formula  system  method  remark  ⁶⁷Zn Fermi contact parameter a [MHz]  axial hyperfine parameter b(⁶⁷Zn) (where A∥ = a + 2b) [MHz]
OZn  Cu(Zn)-Na(Zn) pair, charge -1, spin 1/2, about Cs symmetry, nucleus: Zn with 4 O at 1.95 to 1.98 Å, 3.25 Å from the atom with the most spin, mean of 2 alike  HSE  the isotropic part lacks core polarization  -1.33  0.10